DFT results

At the DFT-HSE06 level, orthorhombic SiC [Imm2] (-1.6% (100) biaxial strain) shows a calculated smallest direct gap of 2.601 eV. Measurements on unstrained SiC (3C, F-43m) find a smallest direct gap of 6.0 eV (298 K).
According to DFT-HSE06, Heusler MnPd2In (+0.75% (001) biaxial strain) (remark: without LO-TO splitting) has a top optical phonon of 183 cm-1.
At the DFT-r2SCAN level, cubic SnTaF6 [Fm-3m] (remark: doubtful: two programs disagree under PBEsol) shows a mean distance from the Sn site to its 6 nearest neighbours of 2.433 Å.
According to DFT-PBEsol, trigonal RbSnAs [P3m1] has an elastic constant C13 of 15.52 GPa, an elastic constant C33 of 39.78 GPa, an elastic constant C44 of 14.10 GPa, a Poisson's ratio (Hill average) of 0.266, a longitudinal speed of sound in a polycrystal of 3.168 km/s and a transverse speed of sound in a polycrystal of 1.789 km/s.